Relaxed structures from a DFT study of these cases, among others:
- the reaction O(surface) + 2 HF(g) → 2 F(surface) + H2O(g) on initially bare α-Al2O3(1-102), after replacing 0.8 O per nm² by 2 F each
- the reaction O(surface) + F2(g) → 2 F(surface) + 1/2 O2(g) on initially bare α-Al2O3(1-102), after replacing 0.8 O per nm² by 2 F each
- the reaction O(surface) + 2 HF(g) → 2 F(surface) + H2O(g) on initially bare α-Al2O3(1-102), after replacing 1.6 O per nm² by 2 F each
- the reaction O(surface) + F2(g) → 2 F(surface) + 1/2 O2(g) on initially bare α-Al2O3(1-102), after replacing 1.6 O per nm² by 2 F each
- the removal of one surface atom as AlF3(g) on initially bare α-Al2O3(1-102), after replacing 1.6 O per nm² by 2 F each
- the reaction O(surface) + 2 HF(g) → 2 F(surface) + H2O(g) on initially bare α-Al2O3(1-102), after replacing 4.1 O per nm² by 2 F each
- the reaction O(surface) + F2(g) → 2 F(surface) + 1/2 O2(g) on initially bare α-Al2O3(1-102), after replacing 4.1 O per nm² by 2 F each
- the removal of one surface atom as AlF3(g) on initially bare α-Al2O3(1-102), after replacing 4.1 O per nm² by 2 F each

They can include metastable forms and reference structures, such as a clean host or a free molecule. Learned potentials proposed many of the starting structures, and made any amorphous part.

The surface at one coverage (Al60F20O80), relaxed in r2SCAN+rVV10 with the first 50 atoms held:
160
Lattice="10.7983 0 0 0.6738 11.2722 0 0 0 28" pbc="T T F"
O 1.942 0.214 2
O 6.597 0.615 2
O 8.556 2.468 2
O 2.412 2.869 2
O 4.371 4.723 2
O 9.026 5.123 2
O 10.985 6.977 2
O 4.841 7.378 2
O 6.8 9.231 2
O 0.657 9.632 2
Al 8.32 0.701 2.405
Al 1.066 1.7 2.405
Al 4.136 2.955 2.405
Al 7.68 3.955 2.405
Al 10.75 5.21 2.405
Al 3.495 6.209 2.405
Al 6.565 7.464 2.405
Al 10.109 8.464 2.405
Al 2.38 9.719 2.405
Al 5.924 10.718 2.405
O 10.227 0.906 2.92
O 4.373 1.151 2.92
O 6.042 3.16 2.92
O 10.987 3.405 2.92
O 1.858 5.415 2.92
O 6.802 5.66 2.92
O 8.472 7.669 2.92
O 2.617 7.914 2.92
O 4.287 9.924 2.92
O 9.231 10.169 2.92
Al 2.884 0.315 3.686
Al 6.163 1.457 3.686
Al 9.498 2.569 3.686
Al 1.979 3.712 3.686
Al 5.314 4.824 3.686
Al 8.592 5.966 3.686
Al 1.129 7.078 3.686
Al 4.408 8.221 3.686
Al 7.743 9.333 3.686
Al 11.021 10.475 3.686
O 7.975 1.323 4.135
O 1.775 1.754 4.135
O 3.791 3.577 4.135
O 8.389 4.008 4.135
O 10.404 5.831 4.135
O 4.204 6.263 4.135
O 6.22 8.086 4.135
O 10.818 8.517 4.135
O 2.035 10.34 4.135
O 6.633 10.772 4.135
O 5.494 1.73 5.414
O 10.097 2.141 5.392
O 1.301 3.977 5.4
O 5.911 4.412 5.421
O 7.921 6.229 5.415
O 1.719 6.67 5.403
O 3.739 8.484 5.408
O 8.338 8.921 5.411
O 10.348 10.744 5.415
O 4.151 11.172 5.408
Al 8.581 0.91 5.797
Al 1.116 2.048 5.803
Al 4.405 3.183 5.81
Al 7.717 4.327 5.804
Al 11.038 5.443 5.797
Al 3.524 6.551 5.802
Al 6.845 7.68 5.801
Al 10.15 8.824 5.803
Al 2.659 9.943 5.801
Al 5.955 11.08 5.801
O 7.091 0.101 6.512
O 1.229 0.344 6.528
O 2.907 2.33 6.478
O 7.856 2.614 6.497
O 9.531 4.604 6.505
O 3.654 4.848 6.511
O 5.351 6.847 6.522
O 10.272 7.12 6.511
O 1.153 9.121 6.525
O 6.098 9.363 6.511
Al 9.676 2.878 7.097
Al 3.033 0.661 7.223
Al 6.361 1.796 7.213
Al 2.146 4 7.204
Al 5.483 5.128 7.225
Al 8.809 6.262 7.235
Al 1.262 7.414 7.229
Al 4.599 8.515 7.196
Al 7.895 9.669 7.191
Al 11.208 10.8 7.232
O 1.074 5.487 7.537
O 3.518 9.985 7.542
O 4.856 0.545 7.569
O 9.439 0.997 7.571
O 0.632 2.8 7.551
O 5.262 3.23 7.591
O 7.303 5.057 7.619
O 3.091 7.305 7.555
O 7.729 7.732 7.566
O 9.699 9.586 7.575
F 8.923 3.218 8.793
O 2.685 3.515 8.83
O 2.366 0.877 8.941
O 7.002 1.395 8.89
O 4.785 5.375 8.904
O 9.407 5.857 8.933
O 0.54 7.702 8.924
O 5.214 8.13 8.883
O 7.245 9.912 8.907
O 0.983 10.338 8.95
Al 5.492 0.102 9.232
Al 3.63 6.749 9.23
Al 7.032 8.013 9.221
Al 2.79 10.279 9.19
Al 8.878 1.267 9.339
Al 4.379 3.547 9.276
Al 0.455 5.72 9.262
Al 10.301 9.155 9.261
Al 1.244 2.466 9.365
Al 7.947 4.745 9.382
O 10.609 1.491 9.919
F 0.409 4.057 9.87
O 2.111 6.137 9.926
O 4.718 1.868 9.997
O 2.924 8.649 9.991
O 4.629 10.553 9.995
O 7.128 6.379 10.079
O 8.814 8.371 10.12
O 9.609 10.796 10.102
O 6.519 3.883 10.158
Al 6.502 2.123 10.625
Al 4.674 8.799 10.574
Al 3.291 0.92 10.682
Al 1.543 7.656 10.691
Al 5.627 5.455 10.77
Al 8.102 10.014 10.787
Al 11.344 11.232 10.819
O 6.276 0.169 10.904
F 8.259 1.98 10.898
O 4.483 6.925 10.882
F 2.156 2.218 11.022
F 4.253 4.247 10.984
F 8.774 4.855 11.036
Al 8.862 6.67 10.955
F 6.496 8.79 10.952
F 2.378 10.996 11.021
F 10.723 6.559 11.055
F 11.276 9.075 11.053
F 4.075 0.562 12.25
F 2.323 7.358 12.267
F 10.305 0.106 12.418
F 6.219 2.046 12.418
F 4.475 8.812 12.382
F 5.601 5.793 12.54
F 8.47 7.149 12.484
F 7.979 10.22 12.55
Al 5.878 0.295 12.694
Al 4.121 7.037 12.677
F 5.651 0.019 14.282
F 3.903 6.789 14.271

The surface at one coverage (Al60F20O80), relaxed in r2SCAN+rVV10 with the first 50 atoms held:
160
Lattice="10.7983 0 0 0.6738 11.2722 0 0 0 28" pbc="T T F"
O 1.942 0.214 2
O 6.597 0.615 2
O 8.556 2.468 2
O 2.412 2.869 2
O 4.371 4.723 2
O 9.026 5.123 2
O 10.985 6.977 2
O 4.841 7.378 2
O 6.8 9.231 2
O 0.657 9.632 2
Al 8.32 0.701 2.405
Al 1.066 1.7 2.405
Al 4.136 2.955 2.405
Al 7.68 3.955 2.405
Al 10.75 5.21 2.405
Al 3.495 6.209 2.405
Al 6.565 7.464 2.405
Al 10.109 8.464 2.405
Al 2.38 9.719 2.405
Al 5.924 10.718 2.405
O 10.227 0.906 2.92
O 4.373 1.151 2.92
O 6.042 3.16 2.92
O 10.987 3.405 2.92
O 1.858 5.415 2.92
O 6.802 5.66 2.92
O 8.472 7.669 2.92
O 2.617 7.914 2.92
O 4.287 9.924 2.92
O 9.231 10.169 2.92
Al 2.884 0.315 3.686
Al 6.163 1.457 3.686
Al 9.498 2.569 3.686
Al 1.979 3.712 3.686
Al 5.314 4.824 3.686
Al 8.592 5.966 3.686
Al 1.129 7.078 3.686
Al 4.408 8.221 3.686
Al 7.743 9.333 3.686
Al 11.021 10.475 3.686
O 7.975 1.323 4.135
O 1.775 1.754 4.135
O 3.791 3.577 4.135
O 8.389 4.008 4.135
O 10.404 5.831 4.135
O 4.204 6.263 4.135
O 6.22 8.086 4.135
O 10.818 8.517 4.135
O 2.035 10.34 4.135
O 6.633 10.772 4.135
O 5.484 1.724 5.418
O 10.092 2.154 5.407
O 1.306 3.978 5.401
O 5.908 4.411 5.418
O 7.914 6.229 5.409
O 1.732 6.669 5.402
O 3.746 8.488 5.413
O 8.33 8.924 5.411
O 10.338 10.743 5.412
O 4.15 11.165 5.413
Al 8.587 0.935 5.807
Al 1.101 2.051 5.804
Al 4.415 3.195 5.806
Al 7.715 4.311 5.807
Al 11.024 5.429 5.799
Al 3.54 6.557 5.8
Al 6.852 7.682 5.797
Al 10.139 8.809 5.799
Al 2.653 9.944 5.797
Al 5.957 11.078 5.805
O 7.088 0.1 6.535
O 1.229 0.338 6.524
O 2.915 2.337 6.469
O 7.827 2.592 6.481
O 9.528 4.602 6.503
O 3.674 4.863 6.508
O 5.356 6.865 6.534
O 10.26 7.095 6.469
O 1.156 9.114 6.498
O 6.099 9.372 6.538
Al 3.023 0.667 7.206
Al 6.336 1.795 7.204
Al 9.664 2.901 7.19
Al 2.176 4.016 7.179
Al 5.488 5.148 7.249
Al 8.8 6.253 7.224
Al 1.27 7.398 7.172
Al 4.606 8.523 7.197
Al 7.91 9.67 7.207
Al 11.182 10.78 7.203
O 1.103 5.473 7.543
O 4.833 0.55 7.579
O 9.451 0.969 7.568
O 0.67 2.787 7.569
O 5.267 3.244 7.601
O 7.303 5.06 7.601
O 3.105 7.319 7.562
O 7.717 7.739 7.558
O 9.708 9.548 7.579
O 3.519 9.981 7.564
O 8.944 3.114 8.813
O 2.775 3.543 8.803
O 0.578 7.615 8.802
O 2.336 0.895 8.933
O 6.893 1.352 8.929
O 4.794 5.449 8.939
O 9.389 5.857 8.931
O 5.21 8.126 8.947
O 0.974 10.337 8.901
O 7.216 9.925 8.964
Al 8.737 1.379 9.244
Al 3.651 6.857 9.236
Al 7.054 7.984 9.217
Al 2.759 10.272 9.186
Al 5.441 0.141 9.263
Al 1.358 2.567 9.304
Al 4.456 3.577 9.31
Al 8.035 4.551 9.304
Al 0.486 5.828 9.275
Al 10.438 9.03 9.259
F 0.511 4.088 9.842
F 2.264 5.997 9.874
F 10.688 1.508 9.951
O 6.476 3.842 10.05
O 8.829 8.358 10.024
O 2.976 8.562 10.024
O 4.654 10.572 10.021
O 9.592 10.965 9.985
O 4.679 1.824 10.071
O 7.159 6.414 10.098
Al 6.482 2.149 10.634
Al 4.739 8.85 10.625
Al 8.172 10.067 10.628
Al 3.129 0.855 10.682
Al 8.96 6.577 10.736
Al 5.753 5.403 10.832
Al 11.285 11.111 10.779
F 8.21 1.969 10.946
F 10.758 6.345 10.914
F 2.077 2.241 10.992
F 4.285 4.29 11.001
F 8.72 4.822 11.04
F 4.564 6.919 10.975
O 2.333 10.842 11.01
O 6.306 0.118 11.092
F 6.459 8.794 11.097
O 11.131 9.233 11.109
Al 2.163 9.083 11.59
F 3.909 9.087 12.211
F 3.87 0.669 12.344
F 8.78 9.773 12.254
F 10.241 0.268 12.356
F 6.046 2.21 12.416
F 6.229 5.45 12.421
F 9.236 7.335 12.382
Al 5.585 0.545 12.656
Al 10.259 8.783 12.689
F 1.458 8.245 12.917
F 6.573 11.018 14.027
F 10.263 9.092 14.293
